crystal	symmetry	system	theory	remark	photon energy at which absorption reaches 1 per μm [eV]
HBO2 (metaboric acid)	No. 4	gap: G0W0, wavelength: 157, thickness: 500	r2SCAN+rVV10 with independent particles and G0W0's gap, where absorption reaches 1 per μm	0.34 eV above the gap	11.20
Hf2S3Se	No. 166	-	r2SCAN+rVV10 with independent particles and r2SCAN+rVV10's gap, where absorption reaches 1 per μm	-	1.52
Wadsley–Roth Nb9O25P	No. 82	-	r2SCAN with independent particles and HSE06's gap, where absorption reaches 1 per μm	by direct transitions alone, 0.57 eV above the indirect gap	4.26
K2NiP2	No. 63	-	r2SCAN+rVV10 with independent particles and HSE06's gap, where absorption reaches 1 per μm	by direct transitions alone, 0.28 eV above the indirect gap	2.09
Ba2O6SnTi	No. 38	-	an independent-particle absorption spectrum (r2SCAN, shifted to G0W0's gap)	by direct transitions alone, 0.53 eV above the indirect gap	4.67
α-lithium metaaluminate	No. 166	gap: HSE06, wavelength: 589, thickness: 500	r2SCAN with independent particles and HSE06's gap, where absorption reaches 1 per μm	by direct transitions alone, 0.11 eV above the indirect gap	8.54
AsRhSb	No. 14	gap: HSE06, wavelength: 589, thickness: 500	r2SCAN with independent particles and HSE06's gap, where absorption reaches 1 per μm	by direct transitions alone, 0.19 eV above the indirect gap	0.78
LiSbO2	C2/c	-	r2SCAN+rVV10 with independent particles and HSE06's gap, where absorption reaches 1 per μm	by direct transitions alone, 0.32 eV above the indirect gap	3.17